At the r2SCAN + harmonic transition-state theory level, a Si dangling bond (backed by three Si) near the interface of SiO2 on Si(001) (0.7 Å into the Si from interface 2, total charge -1, reaction: Si-H + H in a bond of the channel → bare Si + H2) (remark: one path at one site in one model; the bonds that change differ from those named; only H's modes are counted, with one too many at the saddle; no tunnelling; the same calculation in HSE06 missed its lab check) shows a kinetic isotope effect on the forward rate, hydrogen over deuterium (at 125 °C) of 2.0, a kinetic isotope effect on the forward rate, hydrogen over deuterium (at 400 °C) of 1.4, a kinetic isotope effect on the reverse rate, hydrogen over deuterium (at 125 °C) of 1.8 and a kinetic isotope effect on the reverse rate, hydrogen over deuterium (at 400 °C) of 1.6. At the r2SCAN + harmonic transition-state theory level, an ordinary Si–O bond near the interface between the SiO2 film and the polar surfaces of 4H-SiC (model no. 3) (0.2 Å into the amorphous SiO2 from interface 1, the Si face, (0001), of 4H-SiC against SiO2, total charge 0, reaction: Si-O + H2 → Si-H + H-O) (remark: one path at one site in one model; only H's modes are counted; no tunnelling; not checked against measurements) shows a kinetic isotope effect on the forward rate, hydrogen over deuterium (at 125 °C) of 1.7, a kinetic isotope effect on the forward rate, hydrogen over deuterium (at 400 °C) of 1.9, a kinetic isotope effect on the reverse rate, hydrogen over deuterium (at 125 °C) of 4.1 and a kinetic isotope effect on the reverse rate, hydrogen over deuterium (at 400 °C) of 2.6. At the r2SCAN + harmonic transition-state theory level, a Si₂Ge≡Ge• centre near the SiO2/relaxed Si0.25Ge0.75(001) interface (0.9 Å into the Si0.25Ge0.75 from interface 1, total charge 0, reaction: Ge-H + H′2 → Ge-H′ + HH′) (remark: one path at one site in one model; only H's modes are counted; no tunnelling; the same calculation in HSE06 missed its lab check) shows a kinetic isotope effect on the forward rate, hydrogen over deuterium (at 125 °C) of 3.1 and a kinetic isotope effect on the forward rate, hydrogen over deuterium (at 400 °C) of 2.5. At the r2SCAN + harmonic transition-state theory level, a Ga dangling bond back-bonded to three As atoms near the HfO2/GaAs(110) interface (1.0 Å into the GaAs from interface 1, the upper (110) face of GaAs against HfO2, total charge +1, reaction: Ga-H + H on an anion → bare Ga + H2) (remark: one path at one site in one model; the reactants have a lower arrangement; only H's modes are counted; no tunnelling; not checked against measurements) shows a kinetic isotope effect on the forward rate, hydrogen over deuterium (at 125 °C) of 3.6 and a kinetic isotope effect on the forward rate, hydrogen over deuterium (at 400 °C) of 2.3. At the r2SCAN + harmonic transition-state theory level, a host oxygen atom close to the HfO2/Si(001) interface (0.0 Å into the Si from interface 1, the upper (001) face of Si against HfO2, total charge +1, reaction: H in a bond of the channel → H on the interface's O) (remark: one path at one site in one model; an end point may not be fully relaxed; only H's modes are counted; no tunnelling; not checked against measurements) shows a kinetic isotope effect on the forward rate, hydrogen over deuterium (at 125 °C) of 2.4 and a kinetic isotope effect on the forward rate, hydrogen over deuterium (at 400 °C) of 1.8. According to r2SCAN + harmonic transition-state theory, a near-interface Ge dangling bond with two O and one Ge back-bonds at GeO2 on Ge(001) (model 2) (1.1 Å into the amorphous GeO2 from interface 1, total charge 0, reaction: Ge-H + HF → Ge-F + H2) (remark: one path at one site in one model; only H's modes are counted; no tunnelling; not checked against measurements) has a kinetic isotope effect on the forward rate, hydrogen over deuterium (at 125 °C) of 3.5, a kinetic isotope effect on the forward rate, hydrogen over deuterium (at 400 °C) of 2.3, a kinetic isotope effect on the reverse rate, hydrogen over deuterium (at 125 °C) of 2.5 and a kinetic isotope effect on the reverse rate, hydrogen over deuterium (at 400 °C) of 2.1.